Calculated properties

C₃Si in Pmma, #51
functional: DFT-PBEsol
volume: 8 Å³/atom

Nb₄Ga₃ in P6/mmm, #191, uniaxial strain ∥ [11̄00]: +0.5%
functional: SG4
volume: 16 Å³/atom

ordered AlAs₀.₈P₀.₂ in I4̄, #82
functional: PET-OMAD-S (machine-learned potential)
volume: 22 Å³/atom

LuSc5Se4Te4 in P-1
functional: MACE-MPA-0 (machine-learned potential)
volume: 27 Å³/atom